Computed values

HCOO adsorbed on Mo(110) precovered with 1.7 PhEt per nm², 1.75 nm² cell, PhEt: ethylbenzene
functional: rev-vdW-DF2
remark: this method missed its lab check on clean surfaces; the search may have missed a lower arrangement of the layer; the clean surface's cell may differ in width
shift in adsorption energy vs. the clean surface (positive if weaker): -0.10 eV

RuCl2(CO) on I/Ru(0001) at an I precoverage of 4.9 atoms/nm², surface cell area 1.02 nm²
functional: RPBE//rev-vdW-DF2
remark: the same calculation in rev-vdW-DF2 missed its lab check on clean surfaces; an adsorbed state may be short-lived
shift in adsorption energy vs. the clean surface (positive if weaker): 0.79 eV

AlH(CH3)2 adsorbed on Al-terminated θ-CuAl2(001) precovered with 2.2 acac per nm², 1.83 nm² cell, acac: acetylacetonate
functional: optB88-vdW//rev-vdW-DF2
remark: the same calculation in rev-vdW-DF2 missed its lab check on clean surfaces; the surface itself rearranges; the layer rearranges into a lower form than its reference; the clean surface's cell may differ in width
shift in adsorption energy vs. the clean surface (positive if weaker): 0.11 eV

H(ads) on Rh(111) predosed with B to 23.5 atoms per nm², surface cell area 1.57 nm²
functional: RPBE//rev-vdW-DF2
remark: the same calculation in rev-vdW-DF2 missed its lab check on clean surfaces; the layer has a lower arrangement that the search missed; the search may have missed a lower arrangement of the layer; the clean surface's cell may differ in width
shift in adsorption energy vs. the clean surface (positive if weaker): -0.34 eV

HCl on Cl/Ir(111) at an Cl precoverage of 6.8 atoms/nm², surface cell area 1.03 nm²
functional: rev-vdW-DF2
remark: this method missed its lab check on clean surfaces; an adsorbed state may be short-lived; it binds differently on the clean surface
shift in adsorption energy vs. the clean surface (positive if weaker): -0.03 eV

Ti(CH3)2Cp2 adsorbed on Si-terminated C54-TiSi2(111) precovered with 17.6 Ti per nm², 1.82 nm² cell
functional: rev-vdW-DF2
remark: this method missed its lab check on clean surfaces; the program warned about an electronic state; it may split as it lands; it binds differently on the clean surface
shift in adsorption energy vs. the clean surface (positive if weaker): -2.18 eV

Me-amd adsorbed on Al/Ni-terminated NiAl(110) precovered with 4.9 CN per nm², 1.64 nm² cell, Me-amd: N,N'-dimethylacetamidinate
functional: rev-vdW-DF2
remark: this method missed its lab check on clean surfaces; the clean surface's cell may differ in width
shift in adsorption energy vs. the clean surface (positive if weaker): -0.40 eV